First-principles data

HISS predicts that N on O's site in HfO2 (Pca21) (on the O site with 3 Hf neighbours at a mean 2.10 Å, net spin 1 μB at charge +2 and 0 μB at charge +1, in a metastable form at charge +1) (remark: such values missed their lab check) has a vertical emission energy if radiative (electron capture at charge +2) of 2.93 eV, a vertical photoionization energy (electron release from charge +1) of 5.58 eV, a vertical emission energy if radiative (hole capture at charge +1) of 1.38 eV and a vertical photoionization energy (hole release from charge +2) of 4.04 eV.

HISS predicts that Ag substituting for Ga in GaP (net spin 1 μB at charge -1 and 0 μB at charge -2) (remark: such values missed their lab check) has a vertical emission energy if radiative (electron capture at charge -1) of 1.41 eV, a vertical photoionization energy (electron release from charge -2) of 1.73 eV, a vertical emission energy if radiative (hole capture at charge -2) of 0.82 eV and a vertical photoionization energy (hole release from charge -1) of 1.13 eV.

HISS gives W substituting for In neighboring a native O interstitial in monoclinic ZnGaInO4 (P2/m, monoclinic) (with its cations ordered, on the In site with 6 O neighbours at a mean 2.19 Å, net spin 0 μB at charge +3 and 1 μB at charge +2, in a metastable form at charge +2) (remark: one charge is never the lowest (negative U); such values missed their lab check) a vertical emission energy if radiative (electron capture at charge +3) of 0.42 eV, a vertical photoionization energy (electron release from charge +2) of 2.57 eV, a vertical emission energy if radiative (hole capture at charge +2) of 1.48 eV and a vertical photoionization energy (hole release from charge +3) of 3.62 eV.

DD-r²SCAN predicts that Fe on Ga's site next to a vacancy of N in wurtzite GaN (P63mc) (net spin 4 μB at charge +2 and 5 μB at charge +1) (remark: such values missed their lab check) has a vertical emission energy if radiative (electron capture at charge +2) of 1.73 eV, a vertical photoionization energy (electron release from charge +1) of 3.63 eV, a vertical emission energy if radiative (hole capture at charge +1) of 0.06 eV and a vertical photoionization energy (hole release from charge +2) of 1.96 eV.

HSE06 predicts that C on O's site next to interstitial H in bixbyite In2O3 (Ia-3) (net spin 1 μB at charge 0 and 0 μB at charge -1) (remark: one charge is never the lowest (negative U); the host also self-traps holes; such energies were too low in their lab check) has a vertical emission energy if radiative (hole capture at charge -1) of 1.38 eV.

HSE06 predicts that Zn substituting for Ti in anatase TiO2 (net spin 1 μB at charge +1 and 0 μB at charge 0) (remark: the same atoms are lower as another defect; such energies were too low in their lab check) has a vertical emission energy if radiative (electron capture at charge +1) of 1.25 eV.

DD-r²SCAN gives Cu substituting for Si in sinoite (Si2N2O) (net spin 2 μB at charge -1 and 1 μB at charge -2) (remark: such values missed their lab check) a vertical emission energy if radiative (electron capture at charge -1) of 4.01 eV, a vertical photoionization energy (electron release from charge -2) of 5.54 eV, a vertical emission energy if radiative (hole capture at charge -2) of 2.51 eV and a vertical photoionization energy (hole release from charge -1) of 4.04 eV.

r2SCAN predicts that Cr on Al's site in wurtzite AlN (P63mc) (net spin 1 μB at charge +2 and 2 μB at charge +1) (remark: such energies were too low in their lab check) has a vertical emission energy if radiative (electron capture at charge +2) of 4.24 eV and a vertical photoionization energy (hole release from charge +2) of 0.67 eV.

HISS gives P substituting for Si neighboring an interstitial O atom in beta-Si3N4 (net spin 0 μB at charge +1 and 1 μB at charge 0, in a metastable form at charge +1) (remark: it has rearranged away from the named sites; a lower electronic state was found; the pair isn't bound at some charges; such values missed their lab check) a vertical emission energy if radiative (electron capture at charge +1) of 1.33 eV and a vertical photoionization energy (hole release from charge +1) of 5.30 eV.

DD-r²SCAN gives substitutional N neighboring an interstitial C atom in Si (net spin 0 μB at charge +1 and 1 μB at charge 0) (remark: such values missed their lab check) a vertical emission energy if radiative (electron capture at charge +1) of 0.61 eV, a vertical photoionization energy (electron release from charge 0) of 1.03 eV, a vertical emission energy if radiative (hole capture at charge 0) of 0.12 eV and a vertical photoionization energy (hole release from charge +1) of 0.54 eV.

r2SCAN gives Tc substituting for Ge in rutile GeO2 (net spin 1 μB at charge +2 and 2 μB at charge +1) (remark: such energies were too low in their lab check) a vertical emission energy if radiative (electron capture at charge +2) of 1.76 eV and a vertical photoionization energy (hole release from charge +2) of 0.74 eV.

HSE06 gives antisite S on the Zn sublattice in zinc-blende ZnS (net spin 1 μB at charge +1 and 0 μB at charge 0) (remark: such energies were too low in their lab check) a vertical emission energy if radiative (electron capture at charge +1) of 2.08 eV, a vertical photoionization energy (electron release from charge 0) of 3.20 eV, a vertical emission energy if radiative (hole capture at charge 0) of 0.18 eV and a vertical photoionization energy (hole release from charge +1) of 1.30 eV.

HISS gives Rh substituting for Ga in GaAs (net spin 2 μB at charge 0 and 3 μB at charge -1) (remark: the spin is unsure; such values missed their lab check) a vertical emission energy if radiative (electron capture at charge 0) of 0.92 eV, a vertical photoionization energy (electron release from charge -1) of 1.26 eV, a vertical emission energy if radiative (hole capture at charge -1) of 0.46 eV and a vertical photoionization energy (hole release from charge 0) of 0.80 eV.

DD-r²SCAN predicts that Cu substituting for Ti in tetragonal TiSrO3 (net spin 0 μB at charge +1 and 1 μB at charge 0) (remark: a lower electronic state was found; depends on the cell's size; may include a distortion of the host itself; such values missed their lab check) has a vertical emission energy if radiative (electron capture at charge +1) of 1.56 eV and a vertical photoionization energy (hole release from charge +1) of 2.20 eV.

r2SCAN gives Bi on Hf's site in HfSiO4 (I41/amd) (net spin 0 μB at charge +1 and 1 μB at charge 0) (remark: such energies were too low in their lab check) a vertical emission energy if radiative (electron capture at charge +1) of 3.89 eV, a vertical photoionization energy (electron release from charge 0) of 5.73 eV, a vertical emission energy if radiative (hole capture at charge 0) of 0.26 eV and a vertical photoionization energy (hole release from charge +1) of 2.10 eV.

HSE06 predicts that a vacancy of C next to a vacancy of C in C (Fd-3m) (net spin 0 μB at charge +2 and 1 μB at charge +1) (remark: such energies were too low in their lab check) has a vertical emission energy if radiative (electron capture at charge +2) of 4.90 eV, a vertical photoionization energy (electron release from charge +1) of 5.11 eV, a vertical emission energy if radiative (hole capture at charge +1) of 0.18 eV and a vertical photoionization energy (hole release from charge +2) of 0.40 eV.

r2SCAN predicts that Ca on Sn's site in rutile SnO2 (P42/mnm) (net spin 2 μB at charge 0 and 1 μB at charge -1) (remark: the spin is unsure; a lower electronic state was found; such energies were too low in their lab check) has a vertical emission energy if radiative (electron capture at charge 0) of 1.36 eV and a vertical photoionization energy (hole release from charge 0) of 0.41 eV.

r2SCAN gives Ge substituting for Si neighboring a missing O atom in α-quartz SiO2 (P3221, trigonal) (net spin 1 μB at charge +1 and 0 μB at charge 0, in a metastable form at charge +1) (remark: one charge is never the lowest (negative U); such energies were too low in their lab check) a vertical emission energy if radiative (electron capture at charge +1) of 4.15 eV and a vertical photoionization energy (hole release from charge +1) of 2.46 eV.

r2SCAN gives Nb substituting for Zr in baddeleyite (ZrO2) (net spin 0 μB at charge +1 and 1 μB at charge 0) (remark: the host also self-traps holes; such energies were too low in their lab check) a vertical emission energy if radiative (hole capture at charge 0) of 2.42 eV and a vertical photoionization energy (hole release from charge +1) of 3.97 eV.

r2SCAN predicts that Zr substituting for Ga neighboring a missing Ga atom in beta-Ga2O3 (C2/m, monoclinic) (on the Ga site with 4 O neighbours at a mean 1.84 Å and the Ga site with 6 O neighbours at a mean 2.00 Å, net spin 1 μB at charge -1 and 0 μB at charge -2, in a metastable form at charge -1 and -2) (remark: one charge is never the lowest (negative U); the host also self-traps holes; such energies were too low in their lab check) has a vertical emission energy if radiative (hole capture at charge -2) of 0.42 eV and a vertical photoionization energy (hole release from charge -1) of 2.40 eV.

r2SCAN predicts that a missing Be atom in wurtzite BeO (net spin 2 μB at charge 0 and 1 μB at charge -1) (remark: such energies were too low in their lab check) has a vertical emission energy if radiative (electron capture at charge 0) of 6.78 eV, a vertical photoionization energy (electron release from charge -1) of 8.05 eV, a vertical emission energy if radiative (hole capture at charge -1) of 0.51 eV and a vertical photoionization energy (hole release from charge 0) of 1.78 eV.

r2SCAN predicts that Os on Mg's site in MgO (Fm-3m) (net spin 2 μB at charge +2 and 1 μB at charge +1) (remark: such energies were too low in their lab check) has a vertical emission energy if radiative (electron capture at charge +2) of 2.74 eV, a vertical photoionization energy (electron release from charge +1) of 4.97 eV, a vertical emission energy if radiative (hole capture at charge +1) of 0.72 eV and a vertical photoionization energy (hole release from charge +2) of 2.95 eV.

r2SCAN predicts that Co substituting for Al in alpha-Al2O3 (R-3c, rhombohedral) (net spin 1 μB at charge +1 and 0 μB at charge 0) (remark: such energies were too low in their lab check) has a vertical emission energy if radiative (electron capture at charge +1) of 5.46 eV, a vertical photoionization energy (electron release from charge 0) of 7.14 eV and a vertical photoionization energy (hole release from charge +1) of 1.69 eV.

HISS gives W substituting for Hf neighboring an interstitial H atom in ZrHfO4 (Pc, monoclinic) (net spin 1 μB at charge 0 and 2 μB at charge -1, in a metastable form at charge 0) (remark: the host also self-traps holes; such values missed their lab check) a vertical emission energy if radiative (hole capture at charge -1) of 3.27 eV and a vertical photoionization energy (hole release from charge 0) of 5.63 eV.